Calculated properties

Calculations on TiO$_2$ in the rutile structure with Al on 2 of the Ti sites and 1 O site left vacant in 16 formula units (most stable configuration found, (001)-oriented film, -2% in-plane biaxial strain, Cm symmetry, axes of the ideal rutile cell, a ≤ b, monodomain, fixed strain, 0 K) with GGA-PBEsol (remark: the same calculation in r2SCAN+rVV10 missed its lab check; the rutile cell can't hold a distortion that may lower it; a very soft mode makes the permittivity uncertain normal to the film; functionals disagree over twofold along one direction; functionals disagree on whether it's polar; the cell is polar, so this may be a frozen ferroelectric's response; undoped rutile TiO2 comes out much too soft) yield a minimum eigenvalue of the total (electronic + ionic) dielectric tensor of 67.1, an intermediate principal static relative permittivity of 104 and a static dielectric constant κ along the highest-permittivity principal axis of 2010.
With r²SCAN, we obtain for an O atom (bonded to 1 In and 2 Ga; 3.92 Å from the defect) at an O vacancy holding one H (charge +1; as H on metal; the missing O was bonded to 1 Ga and 3 Zn; nearest metals Ga at 1.7 Å, Zn at 2.1 Å, Zn at 2.1 Å, Zn at 2.3 Å and Ga at 3.0 Å) in amorphous 1:3:2 indium-gallium-zinc oxide (remark: such values missed their lab check; a learned potential made the glass) a ¹⁷O quadrupolar coupling constant C_Q of 5.58 MHz and an asymmetry parameter η of the electric field gradient tensor of 0.44.
Calculations on Mg-for-Ga substitution at the (21$\bar{3}$0) 180° domain wall of wurtzite-structure GaN (stepped IDB* (a kink each 2½ cells), propagating through movement of those kinks, net defect charge -1, one defect in each 87 Å² of wall) with PBEsol on r²SCAN+rVV10 geometries (remark: not checked against measurements; uncorrected for its images' field, which can attract the wall) yield an energy barrier for the DW to step through the point defect, easy direction of motion of 1.014 eV, a domain-wall step barrier through the defect, harder direction of 1.018 eV, an overall energy barrier for the domain wall to pass the defect, easier direction of 1.181 eV and an overall activation energy for the domain wall to cross the defect, harder direction of 1.238 eV.
Calculations on the reaction Ru(tmm)(CO)3 → Ru(tmm)(CO)2* + CO (Ru(tmm)(CO)3 = tricarbonyl(trimethylenemethane)ruthenium) at a full inhibitor layer of HCOOH (bound by HCOOH + NH2* → CHO2* + NH3; 4.3 per nm²) on amorphous Si$_3$N$_4$ film surface with NH$_2$ and NH site densities of 4.3 and 4.3 nm⁻², respectively (surface cell area 1.16 nm², p = 10 Pa) with transition-state theory on rev-vdW-DF2//r²SCAN+rVV10 (remark: not checked against measurements; an unconfirmed saddle; its edge-sharing tetrahedra may be unusually reactive; one patch of a glass that a learned potential made; the slab has a lower form; with estimated vibrations) yield an Arrhenius activation energy of the reaction from the adsorbed state at 250 °C of 1.72 eV, a lg(k/s⁻¹) for the reaction starting from the adsorbed state, 250 °C of -3.2, a log10 of the reverse rate constant in s⁻¹ at 250 °C of 7.5 and a log10 γ (γ = reaction probability per collision) at 250 °C of -16.6.
With rev-vdW-DF2, we obtain for interstitial hydrogen within the layer of free-standing single-layer 1T-PtSe$_2$ (remark: the same atoms are lower as another defect; such values missed their lab check) a (0/+) thermodynamic transition level above the valence band edge of -0.20 eV, a (0/+) thermodynamic transition level below the conduction band edge of 1.50 eV and an ε(+1/0) − E$_{vac}$ of -6.06 eV.
With r²SCAN+rVV10//rev-vdW-DF2, we obtain for SiH$_3$CH$_3$ on the mixed cobalt/silicon-terminated CoSi (100) surface (remark: the same calculation in rev-vdW-DF2 missed its lab check; the slab's lower magnetic state isn't used) an adsorbate binding energy (negative = attractive) of -1.47 eV and a formation energy relative to CH$_4$(g), SiH$_4$(g) and H$_2$(g) of -1.21 eV.
With RPBE ΔSCF on r²SCAN+rVV10 geometries, we obtain for a Pt atom (bonded to 4 C, and to Ti of the surface) of intact adsorbed Pt(MeCp)Me3 on pristine TiN (100) facet (at a coverage of 0.86/nm²) (remark: its lab check passed, but had no case like this; partly dissociated, with a bond stretched by over 18%; its calibration, in a metal, may not carry over; less sure for a transition metal in a compound) an E$_B$(Pt 4f7/2) (E$_F$ = 0, calibrated to one experimental line) of 72.56 eV.
With r²SCAN, we obtain for a Zn atom (bonded to 5 O; 3.81 Å from the defect) at interstitial H (charge -1; as a hydroxyl; nearest metals In at 2.3 Å, In at 2.5 Å, Zn at 2.5 Å, In at 2.6 Å and In at 2.8 Å) in amorphous 4:2:3 indium-gallium-zinc oxide (remark: not checked against measurements; a learned potential made the glass; metals trap two of the electrons, and in HSE06 such forms are almost never as stable as charge +1; without the cell's charged background, about 0.2 eV higher per unit of positive charge; with the core hole its sign may differ) a Zn 1s binding energy shift in the initial-state approximation, relative to the Zn mean in the pristine film of 0.10 eV and a ΔE$_B$(Zn 1s, initial state) with respect to the same site in the defect-free cell of 0.18 eV.
Calculations on the splitting of adsorbed SiBrI into adsorbed SiBr and one iodine adatom on the silicon-terminated (210) face of TiSi (axis lengths b < c < a) with optB88-vdW//rev-vdW-DF2 (remark: not checked against measurements) yield an energy change of the surface reaction, each species adsorbed on its own of 0.10 eV.
Calculations on gaseous AsO2Br⁻ (doublet, anion of: bromodioxoarsenic) with ωB97X-D3(BJ) yield an As–O interatomic distance (central atom to ligand) of 1.645 angstrom, an As-Br internuclear distance of 2.494 angstrom, a Br–As–O angle of 106 deg and an O–As–O valence angle of 121 deg.
Calculations on HI on an isolated monolayer of MoS$_2$ (molecular adsorbate, areal density 0.72 nm⁻²) with r²SCAN+rVV10 yield a substrate deformation energy E$_{def}$,sub of 0.00 eV, a ΔE$_{def}$ of the adsorbate of 0.00 eV, an interaction energy between the distorted adsorbate and distorted surface of -0.20 eV, a nonlocal dispersion component of E$_{ads}$ of -0.14 eV, a ΔZPE_ads of 0.02 eV and a maximum harmonic frequency of the adsorbate of 2280 1/cm.
With RPBE//r²SCAN+rVV10, we obtain for the etch step *MoOF2 + *F → MoOF3(g) (the Mo is an adatom, and takes F from the terrace) on Mo(110) whose terrace holds 0.9 F atoms per nm² (simulation cell with a 1.12 nm² cross-section parallel to the surface) (remark: not checked against measurements; a structure isn't fully relaxed; the open-shell product is less sure) a ΔE to the separated products of 2.64 eV, a product desorption energy of 2.35 eV and a product desorption energy, starting from its lowest-energy adsorption mode found of 2.58 eV.
Calculations on oxygen vacancy near the Al$_2$O$_3$/GaN(0001) interface (a-Al$_2$O$_3$/GaN(0001) Ga-face, interface 1, 3.6 Å into the a-Al$_2$O$_3$, site bonded to 3 Al, E$_F$ = E$_{VBM}$(GaN), O$_2$ molecule reference) with r²SCAN (remark: one site in one model; not checked against measurements) yield a formation energy of the +1 charge state of 4.40 eV and a formation energy of the 0 charge state of 6.52 eV.
Calculations on single missing O atom in a stack of monoclinic ZrO$_2$(010) between two TiN(001) electrodes with 5.5 further O atoms per nm² (interface 2, m-ZrO$_2$ side, 7.1 Å from the electrode's surface plane, site bonded to 4 Zr, 9.2×10¹³ /cm²) with HSE (remark: one site in one model; another charge is nearly as low) yield an equilibrium defect charge state at the electrode's Fermi level of 1 e, a Bader charge transfer from defect to electrode, in electrons gained by the electrode of 0.39 and a minimum Zr–Zr separation across the vacancy of 3.61 angstrom.
Calculations on the gas-phase reaction RuCpI(CO)2 → RuCp(CO)2 + I with CCSD(T)//PBE0-D3(BJ) (remark: not checked against measurements) yield an enthalpy of bond dissociation at 298 K of 247.6 kJ/mol.
With r²SCAN with spin–orbit coupling, we obtain for BaMg2Sn2 in P4/nmm (r2SCAN structure) a ballistic conductance per unit area across the (001) plane of 0.0263 ×10¹⁵ S/m², a ballistic conductance per unit area across the (100) plane of 0.185 ×10¹⁵ S/m², a ballistic conductance per unit area across the (110) plane of 0.171 ×10¹⁵ S/m², a ballistic conductance per unit area across the (101) plane of 0.182 ×10¹⁵ S/m² and a ballistic conductance per unit area across the (111) plane of 0.170 ×10¹⁵ S/m².
Calculations on a free-standing (001) film of 4 cation layers cut from polar orthorhombic (Pca21) HfO2 (polar axis c, with 2 H2O taken up on each face per 26 Å² cell) with HSE06 on r²SCAN+rVV10 geometries (remark: not checked against measurements; it may have no barrier to the lower form; sensitive to the arrangement of H; only metastable; the k-mesh can miss a band edge) yield an IE (positive polar face) of 4.93 eV, an E$_{vac}$ − E$_{VBM}$ at the negative polar surface of 5.73 eV, an electron affinity (EA) on the face with positive polarisation charge of 0.71 eV, a depth of the conduction band minimum below the vacuum level of the negative polar face of 1.51 eV and a calculated E$_g$ (counting any surface states) of 4.22 eV.
With r²SCAN ΔSCF, we obtain for an O atom (neighbours Zn at 2.05 Å (which has 4 O), In at 2.14 Å (6 O), In at 2.15 Å (5 O), In at 2.18 Å (6 O)) in amorphous 2:2:1 indium-gallium-zinc oxide (melt-quench model no. 8, without defects) (remark: not checked against measurements; a learned potential made the glass) an O 1s XPS binding energy shift vs. the mean over O atoms in the defect-free film of -0.15 eV.
With HSE06 on r²SCAN+rVV10 geometries, we obtain for AlN with 8.33% cation-site Gd doping in the layered-hexagonal (h-BN-type) phase, layers held planar (film constrained in plane to the (0001) net of the wurtzite phase, equibiaxial strain -3%, alloy modeled by one Al$_{44}$Gd$_4$N$_{48}$ SQS) (remark: this method missed its lab check; 4f levels left out) a calculated E$_g$ (counting any defect levels) of 3.39 eV.
With HSE, we obtain for Ca on In's site in bixbyite In2O3 in Ia-3 (charge 0, spin 1/2, on the In site with 6 O at a mean 2.18 Å, about C1 symmetry, nucleus: O with 4 In at 2.12 to 2.25 Å, 2.71 Å from the atom with the most spin) (remark: a lower, rearranged state exists) a net p-electron spin within the atom's projector augmented-wave sphere of 0.083 electrons.
With optB88-vdW//r²SCAN+rVV10, we obtain for the reaction Hf(NMe2)4 → C8H23HfN4* + H* (by C-H scission; Hf(NMe2)4 = tetrakis(dimethylamido)hafnium) at a full inhibitor layer of ethanethiol (bound by EtSH → C2H5S* + ½ H2; 6.1 per nm²), less one molecule per cell, on bare W(110) (1.48 nm² cell) (remark: not checked against measurements; the inhibitors move aside, over an unknown barrier) an E$_{TS}$ − E(separated reactants) of 0.30 eV, a reaction barrier from the adsorbed state of 1.02 eV, a shift of the transition-state energy by the inhibitor, inhibited less uninhibited surface, each at its best site of 3.23 eV and an E(adsorbed products) − E(separated reactants) of -0.61 eV.
Calculations on the reaction Si-C + H2O → Si-OH + H-C of one molecule with one Si-C bond in hydrogenated a-SiCN containing 21 atom % H (Si$_{46}$N$_{32}$C$_{26}$H$_{28}$ supercell) (at one 1.92 Å bond picked as typical, with the attacked Si bonded to 1 H, 1 N and 2 C, and the leaving C to 4 Si at angles of 97°, 111° and 119° to the bond) with r²SCAN+rVV10 (remark: this method missed its lab check on reaction energies; the glass is a bond-switching model; this glass's gap and easiest reactions may be those of defects) yield an energy of the product minus that of the free molecule plus the empty glass of -0.66 eV.
Calculations on SiClN(C(CH$_3$)(NCH$_3$))(CH$_3$)* → SiN(C(CH$_3$)(NCH$_3$))(CH$_3$)* + Cl* on the Si-terminated IrSi(011) surface (b < a < c) with harmonic transition-state theory on r²SCAN+rVV10//rev-vdW-DF2 (remark: the same calculation in rev-vdW-DF2 missed its lab check on barriers; the saddle has no imaginary mode on a rigid slab) yield a log10 k$_{fwd}$ (s⁻¹) at 200 °C of 6.2, a log10 k$_{fwd}$ (s⁻¹) at 300 °C of 7.3, a log10 k$_{fwd}$ (s⁻¹) at 400 °C of 8.0 and a log10 of the reverse reaction rate per site in s⁻¹ at unit coverages and 300 °C of 6.5.
Calculations on F at the O position (F$_{O}$) in A-La$_2$O$_3$ (charge 0, spin 1/2, on the O site with 6 La at a mean 2.73 Å, about C3v symmetry, nucleus: La with 7 O at 2.31 to 2.76 Å, 3.97 Å from the atom with the most spin, mean of 3 alike) with HSE (remark: hardly checked against measurements for such a metal; this charge is never the stable one; the defect's images may have set the spin's place; the orbital term is left out, and may be large; the isotropic part lacks core polarization) yield a ¹³⁹La isotropic hyperfine coupling constant of 14.4 MHz and a b(¹³⁹La) (A∥ = a$_{iso}$ + 2b) of 0.30 MHz.
Calculations on the recoil ejection of H from the surface of initially bare Cu(111), then modified (added H: 18.2 per nm²) (kick along the outward normal to the H atom, which has 3 H-Cu bonds to the surface and is outermost, 0.66 nm² cell at 0 K) with r²SCAN yield a mean length of its H-Cu bonds to the surface (before the kick) of 1.69 Å, a Bader charge on the kicked H atom before the kick of -0.23 e and a pre-recoil average Bader net charge of the copper atoms bonded to it of 0.25 e.
Calculations on Zn-Zr co-doped wurtzite AlN with 16.7% Zn and 16.7% Zr on the cation sites ((0001) growth plane, -2% biaxial strain, disorder represented by a single quasi-random Al$_{32}$Zn$_8$Zr$_8$N$_{48}$ supercell) with GGA-PBEsol (remark: not checked against measurements) yield a lattice constant a of 3.161 angstrom and a lattice parameter c of 5.151 angstrom.
Calculations on the reaction [C4H8O]H* + Ru(EtCp)2 → [C4H8O]Ru(EtCp)* + EtCpH (Ru(EtCp)2 = bis(ethylcyclopentadienyl)ruthenium) at a full inhibitor layer of butanal (bound by butanal + H* → C4H9O*; 3.0 per nm²) on hydroxylated monoclinic ZrO$_2$($\bar{1}$11) with 4.5 bridging OH nm⁻² (surface cell area 1.33 nm², p = 10 Pa) with transition-state theory on r²SCAN+rVV10 (remark: not checked against measurements; from a constrained structure, not a true saddle; with estimated vibrations) yield an Arrhenius activation energy of the reaction from the adsorbed state at 250 °C of 1.98 eV, a log10 A (s⁻¹), reaction from the adsorbed state, 250 °C of 12.5, a lg(k/s⁻¹) for the reaction starting from the adsorbed state, 250 °C of -6.6, a log10 of the reverse rate constant in s⁻¹ at 250 °C of 9.5 and a log10 γ (γ = reaction probability per collision) at 250 °C of -19.0.
Calculations on initially bare Ru(0001), after adsorbing 4.0 Cl per nm² (0.76 nm² cell) with r²SCAN+rVV10 (remark: from a provisional projection) yield a ⟨ICOHP⟩ of intact Ru–Ru back bonds, before modification, surface Ru sites taking up 1 added Cl of -1.57 eV and an avg. ICOHP (Ru–Ru back bonds, intact), after modification, surface Ru bound to 1 added Cl of -1.50 eV.
With r²SCAN, we obtain for interstitial S (S$_{i}$) diffusion in ZnGaInO$_4$ in P2/m, monoclinic (with its cations ordered, path: the lowest for long-range travel along one line, charge +2) (remark: a rival form or path lies close; not checked against measurements) a migration barrier at a hydrostatic volumetric strain of -1.5% of 1.398 eV, a migration barrier at a hydrostatic volumetric strain of +1.5% of 1.307 eV, an E$_m$ at -2% biaxial (001) in-plane strain of 1.141 eV, an E$_m$ at +2% biaxial (001) in-plane strain of 1.524 eV, an activation energy for migration with uniaxial stress along [100] giving -1% strain of 1.320 eV and an activation energy for migration with uniaxial stress along [100] giving +1% strain of 1.402 eV.
Calculations on an H atom (neighbours Zn at 1.92 Å (which has 5 O), In at 1.97 Å (4 O); nearest O at 2.37 and 2.57 Å) with the most spin in its sphere at interstitial H (charge 0; as H on metal; nearest metals Zn at 1.9 Å, In at 2.0 Å, Ga at 2.6 Å, In at 2.9 Å and Zn at 3.0 Å) in amorphous 3:1:2 indium-gallium-zinc oxide with LAK on r²SCAN geometries (remark: a learned potential made the glass; the structure isn't a minimum in HSE06; this form is never the stable one in HSE06) yield an isotropic hyperfine constant A$_{iso}$ of ¹H of 627 MHz, a smallest-magnitude principal value of the ¹H hyperfine tensor of 625 MHz, an intermediate-magnitude principal value of the ¹H hyperfine tensor of 626 MHz and a largest-magnitude principal value of the ¹H hyperfine tensor of 631 MHz.
With ωB97M-V//ωB97X-D3(BJ), we obtain for the gas-phase dissociation Si(OMe)3(OtBu) → Si(OMe)3 + OtBu (remark: not checked against measurements) a bond strength (BDE, 0 K) of 5.49 eV.
Calculations on the reactant complex of the gas-phase reaction Si(CH3)3(N(CH3)2) + Si(OH)(OSiH3)3 → Si(CH3)3(OSi(OSiH3)3) + HN(CH3)2 (singlet; second reactant: a molecular model of a lone silanol; surface modeled: silica) with ωB97M-V//ωB97X-D3(BJ) (remark: not checked against measurements) yield an enthalpy relative to the separated reactants at 298 K of -50.5 kJ/mol.